| formula | symmetry | method | result |
|---|---|---|---|
| cubic HfAu2Zn | Fm-3m | DFT-r2SCAN | crystallographic density D_x 15.22 g cm⁻³; ΔE vs. competing phases 6 meV atom⁻¹; atomization energy per atom 4.13 eV atom⁻¹; electronic density of states at the Fermi level N(E_F) 0.38 per eV per atom |
| orthorhombic La2IrGa | Amm2 | r²SCAN+rVV10 | crystallographic density D_x 8.83 g cm⁻³; ΔE vs. competing phases 67 meV atom⁻¹; atomization energy per atom 5.46 eV atom⁻¹; electronic density of states at the Fermi level N(E_F) 0.69 per eV per atom |
| BiSbS3 | Pnma | r²SCAN+rVV10 | crystallographic density D_x 5.67 g cm⁻³; ΔE vs. competing phases 4 meV atom⁻¹; atomization energy per atom 3.27 eV atom⁻¹ |
| monoclinic Nb3WSe8 | Cm | r²SCAN+D4 | crystallographic density D_x 6.85 g cm⁻³; ΔE vs. competing phases 9 meV atom⁻¹; electronic density of states at the Fermi level N(E_F) 0.19 per eV per atom |